compound	symmetry	method	bulk modulus K [GPa]
Mg2Pd9Sb	No. 123	r²SCAN	149
La2NiSi3	No. 191	r²SCAN	96